Simulation summary

When LaScZn2In2 (space group P3m1) is calculated with r2SCAN, the unscreened plasma energy of free electrons is 2.23 eV, the least unscreened plasma energy over polarisations is 1.19 eV, the lowest plasmon is 12.42 eV, the plasmonic quality −ε1/ε2 at 633 nm is 0.14, the sunlight absorbed by an opaque piece is 44 % and the daylight through a 10 nm film is 25 %.